Calculated properties

When MoTi<sub>5</sub>N<sub>6</sub> (space group C2/m, monoclinic) (-3.6% axial strain along [001] at fixed cross-section) is calculated with GFN1-xTB (tight binding), the total energy per atom referenced to zero strain is 11.17 meV/atom and the applied uniaxial stress (σ > 0 for tension) is -12.14 GPa. When a sheet of WNbS<sub>2</sub>Se<sub>2</sub> (+1% uniaxial strain along the shortest lattice vector) is calculated with PET-OMat-S (machine-learned potential), the total energy per atom referenced to zero strain is 1.041 meV/atom and the uniaxial stress (tension positive) is 0.944 N/m. When HfN (space group P6<sub>3</sub>/mmc, hexagonal) (+1% equibiaxial strain in (0001)) is calculated with r2SCAN (remark: doubtful: it includes the strain energy of another functional's geometry), the total energy per atom referenced to zero strain is 3.653 meV/atom. We ran PET-MAD-S 1.6+D3(BJ) (machine-learned potential) on a sheet of Bi3SbTe6 (+1% uniaxial strain along a shortest lattice vector) and found that its total energy per atom referenced to zero strain is 0.449 meV/atom and its uniaxial stress (tension positive) is 0.430 N/m.